Calculated properties

| Formula | Symmetry | measured | Method | Result |
|---|---|---|---|---|
| Ba2HfTiN4 | P4mm | - | r2SCAN meta-GGA | electron eff. mass (ab plane) 0.24 m_e |
| rhombohedral Br1 Cs1 F2 | R-3m, no. 166 | - | r2SCAN meta-GGA | electron eff. mass (ab plane) 1.8 m_e; m<sub>e</sub>*[001] 1.0 m_e |
| tetragonal ErW(CN)<sub>8</sub>·4H<sub>2</sub>O | P4/nmm, no. 129 | - | r2SCAN+rVV10 | electron eff. mass (ab plane) 46 m_e; m<sub>e</sub>*[001] 49 m_e |
| TlCeCuSe3 | Cmcm | - | r2SCAN+rVV10 | electron effective mass along a 14 m_e |
| rhombohedral B6 Cd1 O18 Sn1 Sr6 | R-3, no. 148 | - | r2SCAN meta-GGA | electron eff. mass (ab plane) 0.63 m_e; m<sub>e</sub>*[001] 0.54 m_e |
| orthorhombic Ba1 Gd2 Te4 | Pnma, no. 62 | - | r2SCAN+rVV10 | effective mass of electrons along the crystallographic b axis 0.25 m_e; m<sub>e</sub>*[001] 0.71 m_e; electron effective mass along a 1.3 m_e |
| C12H12NaO12Y | C2221 | - | r2SCAN+rVV10 | m<sub>e</sub>*[001] 1.9 m_e; electron effective mass along a 3.2 m_e |
| monoclinic Cl4 Cs2 Np1 O2 | C2/m, no. 12 | - | r2SCAN+rVV10 | effective mass of electrons along the crystallographic b axis 3.0 m_e |
| tetragonal Na4 Se4 Sn1 | P-42<sub>1</sub>c, no. 114 | - | r2SCAN+rVV10 | electron eff. mass (ab plane) 0.30 m_e; m<sub>e</sub>*[001] 0.32 m_e |
| monoclinic Ba1 O3 Sn1 | P2<sub>1</sub>/c, no. 14 | Ba1 O3 Sn1 (phase not stated): electron mass = 0.19 m_e (film, La-doped, extrapolated to conduction band minimum, IR spectroscopy and ellipsometry) | r2SCAN meta-GGA | electron effective mass at 2° from c* 0.36 m_e; effective mass of electrons along the crystallographic b axis 0.39 m_e; effective mass of electrons at an angle of 2° to the crystallographic a axis 0.51 m_e |
| tetragonal Li5 O4 Tl1 | P4<sub>2</sub>/nmc, no. 137 | - | r2SCAN meta-GGA | electron eff. mass (ab plane) 0.56 m_e; m<sub>e</sub>*[001] 0.57 m_e |
| RbSmCdCl6 | P-31c | - | r2SCAN+rVV10 | electron eff. mass (ab plane) 0.81 m_e; m<sub>e</sub>*[001] 7.1 m_e |
| orthorhombic C<sub>3</sub>H<sub>7</sub>NO<sub>2</sub> | Pna2<sub>1</sub>, no. 33 | - | r2SCAN+rVV10 | effective mass of electrons along the crystallographic b axis 4.0 m_e; m<sub>e</sub>*[001] 5.4 m_e; electron effective mass along a 46 m_e |
| Cs4RbPu3O12 | I4/mmm | - | r2SCAN meta-GGA | electron eff. mass (ab plane) 2.4 m_e; m<sub>e</sub>*[001] 2.3 m_e |
| trigonal As6 Be2 Ca3 O20 Si2 Ti1 | P-3c1, no. 165 | - | r2SCAN meta-GGA | m<sub>e</sub>*[001] 28 m_e |
| GeAs2O7 | P-1 | - | r2SCAN meta-GGA | electron effective mass along a direction 13° from [1−1−1] 0.43 m_e; m<sub>e</sub>* (21° from a*) 0.45 m_e; electron effective mass along a direction 11° from [11−1] 0.49 m_e |